Simulation summary

wurtzite gallium mononitride in #186, F–Fe defect pair (F$_{\mathrm{i}}$–Fe$_{\mathrm{Ga}}$), charge -1, spin 5/2, about Cs symmetry, nucleus: Ga with 4 N at 1.94 to 1.96 Å, 3.2 Å from the atom with the most spin, mean of 3 alike by PBEsol on HSE06 geometries => e²qQ/h for ⁶⁹Ga -2.81 MHz, local spin population from Voronoi analysis 0.013 electrons